Calculated properties

alpha-Al2O3 (space group R-3c, no. 167), C_Al-Zn_Al associate, charge +3, spin 3/2, about C3 symmetry, nucleus: O with 3 Al at 1.86 to 1.94 Å, with the most spin, mean of 3 alike by hybrid DFT (HSE06) (remark: a state with opposed spins is lower; the ground state is unsure) => PAW-sphere p spin population of the atom 0.632 electrons
ferroelectric orthorhombic HfO2, Mg_Hf-Vac_O associate, charge -1, spin 1/2, on the O site with 3 Hf at a mean 2.10 Å, about C1 symmetry, nucleus: O with 3 Hf at 2.06 to 2.15 Å and 1 Mg at 2.47 Å, 4.18 Å from the atom with the most spin by hybrid DFT (HSE06) (remark: the electron may be partly the host's own) => PAW-sphere p spin population of the atom 0.008 electrons
monoclinic ZrO2 (space group P21/c), C on O's site next to Ge on Zr's site, charge +1, spin 1/2, on the O site with 4 Zr at a mean 2.21 Å, about C1 symmetry, nucleus: O with 1 C at 1.41 Å and 3 Zr at 2.15 to 2.43 Å, 1.41 Å from the atom with the most spin by hybrid DFT (HSE06) (remark: this charge is never the stable one) => PAW-sphere p spin population of the atom 0.091 electrons
HfZrO4 (space group Pc, no. 7), Ga_Hf-Ta_Hf associate, polar orthorhombic phase, Hf and Zr in alternate (001) planes, charge +1, spin 1/2, about C1 symmetry, nucleus: O with 2 Hf at 2.03 to 2.23 Å and 1 Zr at 2.15 Å, 2.61 Å from the atom with the most spin by hybrid DFT (HSE06) (remark: a lower, rearranged state exists) => PAW-sphere p spin population of the atom 0.069 electrons